Calculated properties

formula, space group, system, method, remark, result, experimental value
ilmenite-type ZnTiO₃, R3̄, -1.2% (0001) biaxial strain, r²SCAN+D3(BJ)-ATM, without LO-TO splitting, highest zone-center phonon 725 cm⁻¹, -
H6 Os1 Th1, R3̄m, external pressure of 4 GPa, HSE, -, lowest optical phonon at the zone centre (negative if imaginary) 73.46 cm⁻¹, -
Sb1 Sc2 Te1, R3̄m, -, LDA+SOC, doubtful: it includes the strain energy of another functional's geometry, formation energy -1.11 eV per atom, -
Sr2TeBr2, C2/m, -, r²SCAN0, -, calculated band gap 4.57 eV, -
Au1 Sb1 Sn1, F4̄3m, -, LDA, -, Poisson's ratio (Hill average) 0.435; longitudinal speed of sound in a polycrystal 3.218 km/s; transverse speed of sound in a polycrystal 1.090 km/s; elastic Debye temperature 126.7 K, -
Br2 H1 K1, P6₃/mmc, -, r²SCAN+D3(BJ), -, electron effective mass 0.43 electron masses, -
Cd1 Mg1 S4 Zn2, R3m, under uniaxial strain of -2.4% in the [112̄0] direction, B1WC, -, calculated band gap 2.59 eV, -
Ga1 In1 Na2 Se4, I4̄, -, WC, -, volume 28.1 Å³ per atom, -
ordered AlP₀.₆Sb₀.₄, R3m, -, HSE, -, calculated smallest direct gap 1.161 eV, -
MoP2, C2/m, -, r²SCAN, without LO-TO splitting, highest zone-center phonon 467 cm⁻¹, -
Mn2 Mo1 Si1, Fm3̄m, -, LDA, without LO-TO splitting, highest zone-center phonon 345 cm⁻¹, -
LiAg3TiSe2S2, Cmm2, -, GGA-PBEsol, -, volume 23.1 Å³ per atom, -
AlGa2, Fd-3m, -, GGA-PBEsol, without LO-TO splitting, highest zone-center phonon 275 cm⁻¹, -
Ag1 Au5, Cmmm, under uniaxial strain of +0.5% in the [010] direction, r²SCAN, -, lattice constant a 4.076 Å; lattice constant b 12.60 Å; lattice constant c 4.084 Å; density 17.30 g/cm³; mean distance to the nearest neighbour 2.885 Å; shortest distance from Ag to its first shell of neighbours 2.885 Å, -
YInSc2Te2, P4mm, -, r²SCAN+rVV10, doubtful: it includes the strain energy of another functional's geometry, formation energy -0.70 eV per atom, -
As1 Lu2 O8 V1, I4̄m2, -, SevenNet-l3i5 (machine-learned potential), -, bulk modulus 136 GPa, -
Ca1 Ir1 La1, I4mm, in the CaLaNi lattice, r²SCAN, -, "Drude plasma energy (mean over directions) 2.838 eV; Drude plasma energy (in the basal plane) 3.266 eV; resistivity times mean free path, ρλ (mean over directions) 28.86 10⁻¹⁶ Ω m²; resistivity times mean free path, ρλ (in the basal plane) 22.32 10⁻¹⁶ Ω m²", -
Pb2 S3 Sr1, Immm, -, SOGGA11, -, volume 26.8 Å³ per atom, -
1T-HfSe2, P-3m1, +2.4% shear strain between [1-100] and [11-20], r²SCAN+D3(BJ), -, calculated band gap 0.70 eV, unstrained HfSe2 (P-3m1): band gap = 1.13 eV
Sn2Ge2STe3, R3m, -1.5% biaxial strain in the (0001) plane, LAK, -, calculated band gap 0.31 eV, -
Ag1 Au2 Sb2 Sn1, P4̄m2, -, LDA, doubtful: it includes the strain energy of another functional's geometry, formation energy 0.09 eV per atom, -
As1 Pd1 Ru1, F4̄3m, -, SOGGA, -, density of states within about 0.2 eV of the Fermi level 0.443 states/eV per atom; mean Fermi velocity 6.451 10⁵ m/s; shear modulus (Hill average) 79.89 GPa; Young's modulus (Hill average) 212.8 GPa; elastic constant C11 361.3 GPa; elastic constant C12 136.1 GPa, -
Ag4 Au1, Immm, -, GGA-PBEsol, -, bulk modulus 130 GPa, -
Cs2 F6 Ti1, Fm3̄m, -, HSE, -, calculated band gap 7.35 eV, -
La1 Ru1 Si1, P4/nmm, -, r²SCAN+SOC, -, density of states within about 0.4 eV of the Fermi level 0.653 states/eV per atom, -
MgHgTe2, P3m1, at 4 GPa, HSEsol, -, calculated band gap 1.17 eV, -
PtNi, R-3m, -0.5% biaxial strain in the (11-20) plane, MEAM (force field), -, lowest optical phonon at the zone centre (negative if imaginary) 140.2 cm⁻¹, -
Fe2 Ga1 V1, Fm3̄m, -, LDA, -, calculated band gap 0.00 eV, -
NiCoAl, Cmcm, -, PBEsol+SOC, -, magnetic moment 0.49 μB per atom, -
I6 Mg2 V1, P3̄1m, -, rev-vdW-DF2, doubtful, hole mass (harmonic mean over directions) 2.095 m_e, -
Cl4 I2 In2 K1 Y1, P1, -, HSE, -, calculated band gap 4.00 eV, -
Al1 As2 Ga5 P4, P3m1, under uniaxial strain of +1% in the [112̄0] direction, HSE, -, lowest optical phonon at the zone centre (negative if imaginary) 45.17 cm⁻¹, -